DFT results

| Crystal | Space group | Theory | Lattice constant a [angstrom] | Lattice parameter b [angstrom] | c-axis lattice parameter [angstrom] | α [deg] | Beta [deg] | Unit-cell parameter γ [deg] |
|---|---|---|---|---|---|---|---|---|
| Pb2V2O5(SeO3)2 | P-1 | PBE+U | 6.966 | 7.302 | 10.103 | 97.42 | 93.14 | 95.39 |